Computed values

compound  space group  case  theory  remark  change in the rigid work of separation per Bi atom (from the pure crystal's) [eV]  peak traction (in rigid separation, estimated at r2SCAN's peak opening) [GPa]  relative change in the peak traction (from the pure crystal's, estimated at r2SCAN's peak opening) [%]
cubic iridium (Ir)  Fm-3m, cubic  cleavage through a sheet of Bi on Ir sites in the (111) plane, bismuth sheet concentration 3.91/nm², equivalent to 1 in every 4 primitive planar cells, neutral supercell, split at an interlayer distance of 2.22 Å  RPBE on rescaled r2SCAN geometries  not checked against measurements  -1.99  26.1  -30.0